{"compound": "chromium iron gold nitride (CrFe₂AuN)", "space_group": "P4/mmm", "method": "GGA-PBEsol", "E_f [eV/atom]": -0.16}